Formula & Symmetry & Case & Theory & Result & lab value \\
\hline
1T-SnSe$_{2}$ & - & +5.4% shear strain between [1-100] and [0001] & HSE06@PBE & theoretical direct band gap 1.793 eV & unstrained SnSe2 (CdI2 type (C6), P-3m1): smallest direct gap = 1.62 eV (direct transition, optical absorption) \\
AlScN$_{2}$ & P3m1, no. 156 & +2.4% uniaxial strain along [11-20] & PET-OMAD-S+D3(BJ) (machine-learned potential) & energy relative to the unstrained structure 2.705 meV per atom; uniaxial tensile stress (negative in compression) 2.804 GPa & - \\